Calculated properties

Formula  Case  Theory  Remark  Result
aqueous cleavage of the In-O bond of In(OH)2(H2O)-OIn(OH)2(H2O) (a cluster model of In2O3) by oxalic acid  pathway with the entering group first bound to the metal, at 1 M etchant with 3 more explicit waters  ωB97M-V/SMD//B3LYP-D4  this method missed its lab check; includes the metal's uptake of water; the metal may hold too few waters; forms with a further bridge, which can be much lower, were left out  reactant complex (RC) electronic energy relative to infinitely separated reactants -174.0 kJ mol⁻¹; TS1 electronic energy relative to the free reactants (In-O bond forms) -133.0 kJ mol⁻¹; ΔE_elec of Int1 (incoming non-aqua ligand coordinated to the metal, bond not yet cleaved) relative to infinitely separated reactants -198.1 kJ mol⁻¹; electronic energy of TS2 (In–O bond formation) relative to separated reactants -169.4 kJ mol⁻¹; ΔEel of INT2 vs. separated reactants (scissile bond intact, new non-aqua ligand on the metal) -223.5 kJ mol⁻¹; ΔE_elec of the product complex vs. separated reactants -176.3 kJ mol⁻¹
Zr–O bond cleavage by HCl in the zirconium silicate cluster model Zr(OH)3-OSi(OH)3 in aqueous solution  3 extra explicit H2O, [preassociated etchant] = 1 M, via initial coordination of the entering group to the metal  ωB97M-V/SMD//B3LYP-D4  this method missed its lab check; includes the metal's uptake of water; the metal may hold too few waters; forms with a further bridge, which can be much lower, were left out  reactant complex (RC) electronic energy relative to infinitely separated reactants -151.9 kJ mol⁻¹; TS1 electronic energy relative to the free reactants (Zr-Cl bond forms) -117.1 kJ mol⁻¹; ΔE_elec of Int1 (incoming non-aqua ligand coordinated to the metal, bond not yet cleaved) relative to infinitely separated reactants -153.1 kJ mol⁻¹; electronic energy of the hydrogen-transfer transition state (TS2) referenced to the infinitely separated reactants -105.0 kJ mol⁻¹; ΔEel of INT2 vs. separated reactants (scissile bond intact, new non-aqua ligand on the metal) -119.5 kJ mol⁻¹; ΔE_elec of the product complex vs. separated reactants -124.9 kJ mol⁻¹
aqueous reaction SiF3-OSi(NH2)3 + H2O (Si-O bond cleavage, silicon oxynitride cluster model)  +3 explicit H2O, pure H2O, associative  ωB97M-V/SMD//B3LYP-D4  this method missed its lab check  reactant complex (RC) electronic energy relative to infinitely separated reactants -35.1 kJ mol⁻¹; TS1 electronic energy relative to the free reactants (Si-O bond forms) -34.0 kJ mol⁻¹; Eel(INT1, adduct) − Eel(separated reactants) -54.9 kJ mol⁻¹; electronic energy of the second transition state (2 hydrogen transfers) with respect to the isolated reactants -37.8 kJ mol⁻¹; ΔEel(separated reactants → adduct IM2) -99.5 kJ mol⁻¹; electronic energy change from the separated reactants to transition state 3 (hydrogen transfer) -28.7 kJ mol⁻¹
aqueous cleavage of the Si-N bond of SiF3-N(SiH3)2 (a cluster model of silicon nitride) by water (helped by NH4⁺)  3 additional explicit water molecules, 1 M etchant, associative mechanism  ωB97M-V/SMD//B3LYP-D4  this method missed its lab check  reactant complex (RC) electronic energy relative to infinitely separated reactants -31.4 kJ mol⁻¹; TS1 electronic energy relative to the free reactants (Si-O bond forms) -28.3 kJ mol⁻¹; Eel(INT1, adduct) − Eel(separated reactants) -54.9 kJ mol⁻¹; electronic energy of the hydrogen-transfer transition state (TS2) referenced to the infinitely separated reactants -44.7 kJ mol⁻¹; ΔEel(separated reactants → adduct IM2) -58.5 kJ mol⁻¹; electronic energy change from the separated reactants to transition state 3 (hydrogen transfer) -31.4 kJ mol⁻¹
breaking of the Si-O bond by H2O attack on Si(CH3)(OH)2-OSi(OH)3 (a molecular model of low-k organosilicate) in aqueous media  +3 explicit H2O, pure H2O, associative  ωB97M-V/SMD//B3LYP-D4  this method missed its lab check  reactant complex (RC) electronic energy relative to infinitely separated reactants -57.8 kJ mol⁻¹; electronic energy of TS1 (Si–O bond formation and 2 H transfers) relative to the separated reactants 46.8 kJ mol⁻¹; electronic energy of the adduct intermediate relative to the separated reactants 35.6 kJ mol⁻¹; ΔE(TS2, Si–O cleavage + H transfer) vs. separated reactants 38.2 kJ mol⁻¹; ΔE_elec of the product complex vs. separated reactants -41.0 kJ mol⁻¹
the aqueous cleavage of the Si-N bond of Si(OH)3-NHSiH3 (a cluster model of silicon nitride) by H2SO4  3 further explicit waters, etchant at 1 mol/L, its parts already together, associative path  ωB97M-V/SMD//B3LYP-D4  this method missed its lab check  reactant complex (RC) electronic energy relative to infinitely separated reactants -62.0 kJ mol⁻¹; TS1 electronic energy relative to the free reactants (Si-O bond forms) -48.8 kJ mol⁻¹; electronic energy of the adduct intermediate relative to the separated reactants -82.7 kJ mol⁻¹; electronic energy change from the isolated reactants to transition state 2 (Si-N bond dissociation) -53.6 kJ mol⁻¹; ΔE_elec of the product complex vs. separated reactants -110.5 kJ mol⁻¹
the aqueous cleavage of the Si-O bond of Si(CH3)3-OSiH3 (a cluster model of a low-k organosilicate) by acid hydrolysis with H3O⁺  3 further explicit waters, etchant at 1 mol/L, direct path with no adduct  ωB97M-V/SMD//B3LYP-D4  this method missed its lab check; probably too high, as the hydronium must stay beside the bond  reactant complex (RC) electronic energy relative to infinitely separated reactants -27.1 kJ mol⁻¹; electronic energy of the transition state relative to the separated reactants (Si-O forms, Si-O breaks and 2 H transfers) 39.5 kJ/mol; ΔE_elec of the product complex vs. separated reactants -16.0 kJ mol⁻¹
Si-C bond-breaking step in the wet etch of SiF3-CH3 (low-k organosilicate glass cluster model) by aqueous F⁻ with NH4⁺  with 3 extra water molecules treated explicitly, 1 mol L⁻¹ preassembled etchant, via an associative pathway  ωB97M-V/SMD//B3LYP-D4  this method missed its lab check  reactant complex (RC) electronic energy relative to infinitely separated reactants -25.3 kJ mol⁻¹; TS1 electronic energy relative to the free reactants (Si-F bond forms) -24.8 kJ mol⁻¹; Eel(INT1, adduct) − Eel(separated reactants) -65.0 kJ mol⁻¹; electronic energy of TS2 (Si–O bond formation) relative to separated reactants -39.1 kJ mol⁻¹; ΔEel(separated reactants → adduct IM2) -48.5 kJ mol⁻¹; Eel(TS3, Si–C breaking and H transfer) − Eel(separated reactants) 61.9 kJ mol⁻¹
the aqueous cleavage of the Si-O bond of Si(OH)3-OSiH3 (a cluster model of SiO2) by NH3  3 further explicit waters, etchant at 1 mol/L, associative path  ωB97M-V/SMD//B3LYP-D4  this method missed its lab check  reactant complex (RC) electronic energy relative to infinitely separated reactants -51.1 kJ mol⁻¹; TS1 electronic energy relative to the free reactants (Si-N bond forms) -19.9 kJ mol⁻¹; electronic energy of the adduct intermediate relative to the separated reactants -41.6 kJ mol⁻¹; electronic energy change from the isolated reactants to transition state 2 (Si-O bond dissociation) 36.6 kJ mol⁻¹; ΔE_elec of the product complex vs. separated reactants 10.1 kJ mol⁻¹
Zr-N bond breaking by aqueous HF etchant on surface-oxidized Zr nitride (surface cluster model ZrF3-NHZr(OH)3)  pathway with the entering group first bound to the metal, at 1 M etchant with 3 more explicit waters  ωB97M-V/SMD//B3LYP-D4  this method missed its lab check; includes the metal's uptake of water; the metal may hold too few waters; forms with a further bridge, which can be much lower, were left out  reactant complex (RC) electronic energy relative to infinitely separated reactants -234.3 kJ mol⁻¹; TS1 electronic energy relative to the free reactants (Zr-F bond forms) -212.8 kJ mol⁻¹; electronic energy of the intermediate (bond intact, new non-water ligand on the metal) relative to separated reactants -292.0 kJ mol⁻¹; electronic energy change from the isolated reactants to transition state 2 (Zr-N bond dissociation) -227.4 kJ mol⁻¹; ΔE_elec of the product complex vs. separated reactants -323.6 kJ mol⁻¹
the aqueous cleavage of the Si-N bond of Si(NH2)2-NH in the ring Si(NH2)2NH(SiH2NH) (a cluster model of silicon nitride) by HF with H3O⁺  3 further explicit waters, etchant at 1 mol/L, its parts already together, associative path  ωB97M-V/SMD//B3LYP-D4  this method missed its lab check  reactant complex (RC) electronic energy relative to infinitely separated reactants -94.5 kJ mol⁻¹; electronic energy of TS1 (Si–F bond formation and H transfer) relative to the separated reactants -88.1 kJ mol⁻¹; Eel(INT1, adduct) − Eel(separated reactants) -141.3 kJ mol⁻¹; electronic energy of the hydrogen-transfer transition state (TS2) referenced to the infinitely separated reactants -140.8 kJ mol⁻¹; ΔEel(separated reactants → adduct IM2) -210.1 kJ mol⁻¹; electronic energy of the third saddle point (Si-N breaking) relative to the separated-reactant limit -200.6 kJ mol⁻¹
the aqueous oxidation of the Ga-P bond of GaCl2(H2O)-PH2 (a cluster model of GaP) by Br2  3 further explicit waters, etchant at 1 mol/L, multistep oxidation  ωB97M-V/SMD//B3LYP-D4  this method missed its lab check; includes the metal's uptake of water; the metal may hold too few waters  reactant complex (RC) electronic energy relative to infinitely separated reactants -54.9 kJ mol⁻¹; electronic energy of the first transition state relative to the separated reactants (P-Br forms and Br-Br breaks) -22.9 kJ/mol; electronic energy of the intermediate relative to the separated reactants (with the bond whole and no new group other than water on the metal after the oxidant has split) -221.0 kJ/mol; electronic energy change from the isolated reactants to transition state 2 (Ga-P bond dissociation) -221.4 kJ mol⁻¹; ΔE_elec of the product complex vs. separated reactants -303.2 kJ mol⁻¹
HF2⁻-mediated Si–N bond scission in aqueous solution at a SiH-NH vertex of the Si4(NH)6 cage (silicon nitride cluster model, H on the other vertices)  3 additional explicit water molecules, 1 M etchant, associative mechanism  ωB97M-V/SMD//B3LYP-D4  this method missed its lab check  reactant complex (RC) electronic energy relative to infinitely separated reactants -40.9 kJ mol⁻¹; TS1 electronic energy relative to the free reactants (Si-F bond forms) -36.0 kJ mol⁻¹; electronic energy of the adduct intermediate relative to the separated reactants -101.2 kJ mol⁻¹; electronic energy change from the isolated reactants to transition state 2 (Si-N bond dissociation) -102.3 kJ mol⁻¹; ΔE_elec of the product complex vs. separated reactants -146.5 kJ mol⁻¹
Si–Si bond cleavage by HF in water at the (100)-like SiH2-Si edge site of the H-terminated Si10 cage cluster  with 3 extra water molecules treated explicitly, 1 mol L⁻¹ etchant, direct pathway involving no adduct  ωB97M-V/SMD//B3LYP-D4  this method missed its lab check  reactant complex (RC) electronic energy relative to infinitely separated reactants -20.4 kJ mol⁻¹; electronic energy of the transition state relative to the separated reactants (Si-F forms, Si-Si breaks and 3 H transfers) 65.5 kJ/mol; ΔE_elec of the product complex vs. separated reactants -76.7 kJ mol⁻¹
reaction in which H2O2 in water oxidizes the silicon–tin bond of the SiGeSn model cluster SiH3-SnH3  stepwise oxidative pathway, 1 M etchant, 3 added explicit waters  ωB97M-V/SMD//B3LYP-D4  this method missed its lab check  reactant complex (RC) electronic energy relative to infinitely separated reactants -18.3 kJ mol⁻¹; electronic energy of the first transition state relative to the separated reactants (Si-O forms, Si-Sn breaks and H transfer) 58.2 kJ/mol; relative electronic energy of the bond-cleaved intermediate with a new group on the central atom (separated reactants as zero) 32.9 kJ mol⁻¹; electronic energy of the second transition state relative to the separated reactants (Sn-O forms, O-O breaks and 2 H transfers) 80.7 kJ/mol; ΔE_elec of the product complex vs. separated reactants -458.8 kJ mol⁻¹
HF2⁻-induced splitting of SiH2F-GeH3 (SiGe model cluster) at its Si–Ge bond under aqueous conditions  3 additional explicit water molecules, 1 M etchant, associative mechanism  ωB97M-V/SMD//B3LYP-D4  this method missed its lab check  reactant complex (RC) electronic energy relative to infinitely separated reactants -29.2 kJ mol⁻¹; Eel(INT1, adduct) − Eel(separated reactants) -51.2 kJ mol⁻¹; electronic energy change from the isolated reactants to transition state 2 (Si-Ge bond dissociation) -6.5 kJ mol⁻¹; electronic energy of the post-cleavage intermediate Int2 (new ligand on the central atom) relative to the separated-reactant asymptote -13.7 kJ mol⁻¹; electronic energy of the third transition state relative to the separated reactants (Si-F forms and H transfer) -13.3 kJ/mol; electronic energy of the third intermediate relative to the separated reactants (with the bond broken and a new group on the center) -41.3 kJ/mol
aqueous cleavage of the Si-Si bond of SiH3-SiH3 (a cluster model of silicon) by water (helped by H3PO4)  with 3 extra water molecules treated explicitly, 1 mol L⁻¹ etchant, direct pathway involving no adduct  ωB97M-V/SMD//B3LYP-D4  this method missed its lab check  reactant complex (RC) electronic energy relative to infinitely separated reactants -20.8 kJ mol⁻¹; electronic energy of the first transition state relative to the separated reactants (Si-O forms, Si-Si breaks and H transfer) 88.3 kJ/mol; relative electronic energy of the bond-cleaved intermediate with a new group on the central atom (separated reactants as zero) 90.9 kJ mol⁻¹; electronic energy of the second transition state (3 hydrogen transfers) with respect to the isolated reactants 96.4 kJ mol⁻¹; ΔE_elec of the product complex vs. separated reactants -90.7 kJ mol⁻¹
the aqueous cleavage of the Si-O bond of SiF3-OPO(OH)2 (a cluster model of phosphosilicate glass) by water  3 further explicit waters, in pure water, associative path  ωB97M-V/SMD//B3LYP-D4  this method missed its lab check  reactant complex (RC) electronic energy relative to infinitely separated reactants -62.3 kJ mol⁻¹; TS1 electronic energy relative to the free reactants (Si-O bond forms) -62.7 kJ mol⁻¹; Eel(INT1, adduct) − Eel(separated reactants) -91.1 kJ mol⁻¹; electronic energy of the hydrogen-transfer transition state (TS2) referenced to the infinitely separated reactants -74.5 kJ mol⁻¹; ΔEel(separated reactants → adduct IM2) -99.9 kJ mol⁻¹; electronic energy of the third saddle point (Si-O breaking) relative to the separated-reactant limit -81.1 kJ mol⁻¹
aqueous oxidation of the Si-Si bond of SiF-Si at a corner of a ten-atom cage cut from silicon and capped with H, as on a (111) face (a cluster model of silicon) by HO2⁻  stepwise oxidative pathway, 1 M etchant, 3 added explicit waters  ωB97M-V/SMD//B3LYP-D4  this method missed its lab check  reactant complex (RC) electronic energy relative to infinitely separated reactants -26.6 kJ mol⁻¹; electronic energy of TS1 (Si–O bond formation and H transfer) relative to the separated reactants -10.7 kJ mol⁻¹; Eel(INT1, adduct) − Eel(separated reactants) -79.3 kJ mol⁻¹; electronic energy of the post-cleavage intermediate Int2 (new ligand on the central atom) relative to the separated-reactant asymptote -57.9 kJ mol⁻¹; electronic energy of the third transition state relative to the separated reactants (Si-O forms, O-O breaks and H transfer) 1.9 kJ/mol; ΔE_elec of the product complex vs. separated reactants -569.3 kJ mol⁻¹
the aqueous cleavage of the Si-N bond of Si(OH)-NH at a corner of the cage Si4(NH)6, whose other corners bear H (a cluster model of silicon nitride) by H3PO4  3 further explicit waters, etchant at 1 mol/L, associative path  ωB97M-V/SMD//B3LYP-D4  this method missed its lab check  reactant complex (RC) electronic energy relative to infinitely separated reactants -84.4 kJ mol⁻¹; TS1 electronic energy relative to the free reactants (Si-O bond forms) -82.5 kJ mol⁻¹; electronic energy of the adduct intermediate relative to the separated reactants -103.0 kJ mol⁻¹; electronic energy change from the isolated reactants to transition state 2 (Si-N bond dissociation) -94.6 kJ mol⁻¹; ΔE_elec of the product complex vs. separated reactants -192.1 kJ mol⁻¹
reaction of HF2⁻ with the SiGe oxide model cluster Si(OH)3-OGe(OH)3 in water that breaks the Si–O bond  3 additional explicit water molecules, 1 M etchant, associative mechanism  ωB97M-V/SMD//B3LYP-D4  this method missed its lab check  reactant complex (RC) electronic energy relative to infinitely separated reactants -69.6 kJ mol⁻¹; electronic energy of TS1 (Si–F bond formation and H transfer) relative to the separated reactants -43.3 kJ mol⁻¹; Eel(INT1, adduct) − Eel(separated reactants) -67.6 kJ mol⁻¹; electronic energy of the hydrogen-transfer transition state (TS2) referenced to the infinitely separated reactants -56.6 kJ mol⁻¹; ΔEel(separated reactants → adduct IM2) -60.8 kJ mol⁻¹; electronic energy of the third saddle point (Si-O breaking) relative to the separated-reactant limit -57.1 kJ mol⁻¹
HF2⁻-induced splitting of Ge(SiH3)(OH)2-SiH3 (SiGe model cluster) at its Ge–Si bond under aqueous conditions  no further explicit waters, etchant at 1 mol/L, associative path  ωB97M-V/SMD//B3LYP-D4  this method missed its lab check; with so few waters the separated reactants lie too high, so the etchant seems too reactive  reactant complex (RC) electronic energy relative to infinitely separated reactants -40.6 kJ mol⁻¹; TS1 electronic energy relative to the free reactants (Ge-F bond forms) 1.5 kJ mol⁻¹; Eel(INT1, adduct) − Eel(separated reactants) -22.2 kJ mol⁻¹; electronic energy change from the isolated reactants to transition state 2 (Ge-Si bond dissociation) 78.8 kJ mol⁻¹; electronic energy of the post-cleavage intermediate Int2 (new ligand on the central atom) relative to the separated-reactant asymptote 75.9 kJ mol⁻¹; E_rel of TS3 (2 H transfers, electronic energy, zero at isolated reactants) 83.8 kJ mol⁻¹
aqueous oxidation of the Si-Si bond of Si(OSiH3)(SiH3)2-SiH3 (a cluster model of silicon under its native oxide) by peracetic acid  stepwise oxidative pathway, 1 M etchant, 3 added explicit waters  ωB97M-V/SMD//B3LYP-D4  this method missed its lab check  reactant complex (RC) electronic energy relative to infinitely separated reactants -35.3 kJ mol⁻¹; electronic energy of TS1 (Si–O bond formation and 2 H transfers) relative to the separated reactants 11.5 kJ mol⁻¹; electronic energy of the adduct intermediate relative to the separated reactants 6.4 kJ mol⁻¹; electronic energy of the second transition state relative to the separated reactants (Si-O forms, Si-Si breaks, O-O breaks and H transfer) 35.3 kJ/mol; ΔE_elec of the product complex vs. separated reactants -566.4 kJ mol⁻¹
aqueous cleavage of the Si-H bond of Si(OH)-H on an edge of a ten-atom cage cut from silicon and capped with H, as on a (100) face (a cluster model of silicon) by HF  3 additional explicit water molecules, 1 M etchant, associative mechanism  ωB97M-V/SMD//B3LYP-D4  this method missed its lab check  reactant complex (RC) electronic energy relative to infinitely separated reactants -38.0 kJ mol⁻¹; electronic energy of TS1 (Si–F bond formation and 2 H transfers) relative to the separated reactants -5.9 kJ mol⁻¹; electronic energy of the adduct intermediate relative to the separated reactants -10.7 kJ mol⁻¹; electronic energy of transition state 2, where the silicon–hydrogen bond breaks and hydrogen is transferred, relative to infinitely separated reactants 20.6 kJ mol⁻¹; ΔE_elec of the product complex vs. separated reactants -107.7 kJ mol⁻¹
the aqueous cleavage of the Si-O bond of Si(OSi(OH)3)F2-OSi(OH)3 (a cluster model of SiO2) by water  3 further explicit waters, in pure water, associative path  ωB97M-V/SMD//B3LYP-D4  this method missed its lab check  reactant complex (RC) electronic energy relative to infinitely separated reactants -59.4 kJ mol⁻¹; TS1 electronic energy relative to the free reactants (Si-O bond forms) -38.8 kJ mol⁻¹; Eel(INT1, adduct) − Eel(separated reactants) -52.6 kJ mol⁻¹; electronic energy of the hydrogen-transfer transition state (TS2) referenced to the infinitely separated reactants -29.4 kJ mol⁻¹; ΔEel(separated reactants → adduct IM2) -34.6 kJ mol⁻¹; Eel(TS3, Si–O breaking and H transfer) − Eel(separated reactants) -17.5 kJ mol⁻¹
Si-H cleavage reaction between the HF2⁻ anion and SiGe in aqueous media (cluster model: Si(GeH3)2(OH)-H)  3 additional explicit water molecules, 1 M etchant, associative mechanism  ωB97M-V/SMD//B3LYP-D4  this method missed its lab check  reactant complex (RC) electronic energy relative to infinitely separated reactants -44.2 kJ mol⁻¹; TS1 electronic energy relative to the free reactants (Si-F bond forms) -17.4 kJ mol⁻¹; electronic energy of the adduct intermediate relative to the separated reactants -28.3 kJ mol⁻¹; electronic energy of the second transition state relative to the separated reactants (Si-H breaks and 2 H transfers) 14.5 kJ/mol; ΔE_elec of the product complex vs. separated reactants -99.8 kJ mol⁻¹
Si-O bond-breaking step in wet etching of low-k SiCOH (modeled by the Si(CH3)(OH)2-OSiH3 cluster) by aqueous NH2O⁻  3 additional explicit water molecules, 1 M etchant, associative mechanism  ωB97M-V/SMD//B3LYP-D4  this method missed its lab check  reactant complex (RC) electronic energy relative to infinitely separated reactants -87.5 kJ mol⁻¹; TS1 electronic energy relative to the free reactants (Si-O bond forms) -49.5 kJ mol⁻¹; electronic energy of the adduct intermediate relative to the separated reactants -63.5 kJ mol⁻¹; electronic energy change from the isolated reactants to transition state 2 (Si-O bond dissociation) -41.2 kJ mol⁻¹; ΔE_elec of the product complex vs. separated reactants -78.2 kJ mol⁻¹
acidic Hf–O hydrolysis (cluster: Hf(OH)3-OHf(OH)3, model for: HfO2, etchant: aq. H3O⁺)  1 further explicit water, etchant at 1 mol/L, hydrolysis  ωB97M-V/SMD//B3LYP-D4  this method missed its lab check; includes the metal's uptake of water; the metal may hold too few waters; with so few waters the separated reactants lie too high, so the etchant seems too reactive; forms with a further bridge, which can be much lower, were left out  reactant complex (RC) electronic energy relative to infinitely separated reactants -157.1 kJ mol⁻¹; TS electronic energy relative to free reactants (Hf-O bond breaking) -94.8 kJ mol⁻¹; ΔE_elec of the product complex vs. separated reactants -96.3 kJ mol⁻¹
water-induced Si–Si bond scission in the SiF3-SiH3 cluster model of silicon in aqueous solution  +3 explicit H2O, pure H2O, associative  ωB97M-V/SMD//B3LYP-D4  this method missed its lab check  reactant complex (RC) electronic energy relative to infinitely separated reactants -24.4 kJ mol⁻¹; electronic energy of TS1 (Si–O bond formation and H transfer) relative to the separated reactants 4.7 kJ mol⁻¹; electronic energy of the adduct intermediate relative to the separated reactants -37.4 kJ mol⁻¹; electronic energy of the second transition state relative to the separated reactants (Si-Si breaks and 3 H transfers) 56.4 kJ/mol; ΔE_elec of the product complex vs. separated reactants -138.7 kJ mol⁻¹
OH⁻-induced splitting of Ga(OH)2(H2O)-AsH2 (GaAs model cluster) at its Ga–As bond under aqueous conditions  hydrolytic pathway, 1 M etchant, 3 added explicit waters  ωB97M-V/SMD//B3LYP-D4  this method missed its lab check; includes the metal's uptake of water; the metal may hold too few waters  reactant complex (RC) electronic energy relative to infinitely separated reactants -129.9 kJ mol⁻¹; electronic energy of the first transition state relative to the separated reactants (Ga-O forms and Ga-As breaks) -40.9 kJ/mol; electronic energy of the intermediate relative to the separated reactants (with the bond broken and no new group other than water on the metal) -51.0 kJ/mol; electronic energy of the hydrogen-transfer transition state (TS2) referenced to the infinitely separated reactants -38.6 kJ mol⁻¹; ΔE_elec of the product complex vs. separated reactants -115.9 kJ mol⁻¹
reaction of Si(OH)3-NH2 (SiN cluster model) with liquid water to break the Si-N bond  +3 explicit H2O, pure H2O, associative  ωB97M-V/SMD//B3LYP-D4  this method missed its lab check  reactant complex (RC) electronic energy relative to infinitely separated reactants -46.3 kJ mol⁻¹; electronic energy of TS1 (Si–O bond formation and 2 H transfers) relative to the separated reactants 1.5 kJ mol⁻¹; electronic energy of the adduct intermediate relative to the separated reactants -75.2 kJ mol⁻¹; electronic energy change from the isolated reactants to transition state 2 (Si-N bond dissociation) -52.9 kJ mol⁻¹; ΔE_elec of the product complex vs. separated reactants -87.1 kJ mol⁻¹
NH2O⁻-induced splitting of SiH2(GeH3)-GeH3 (SiGe model cluster) at its Si–Ge bond under aqueous conditions  3 additional explicit water molecules, 1 M etchant, associative mechanism  ωB97M-V/SMD//B3LYP-D4  this method missed its lab check  reactant complex (RC) electronic energy relative to infinitely separated reactants -29.9 kJ mol⁻¹; Eel(INT1, adduct) − Eel(separated reactants) -51.7 kJ mol⁻¹; electronic energy change from the isolated reactants to transition state 2 (Si-Ge bond dissociation) 0.8 kJ mol⁻¹; electronic energy of the post-cleavage intermediate Int2 (new ligand on the central atom) relative to the separated-reactant asymptote -42.6 kJ mol⁻¹; electronic energy of the third transition state relative to the separated reactants (Si-O forms and H transfer) -11.2 kJ/mol; ΔE_elec of the product complex vs. separated reactants -111.3 kJ mol⁻¹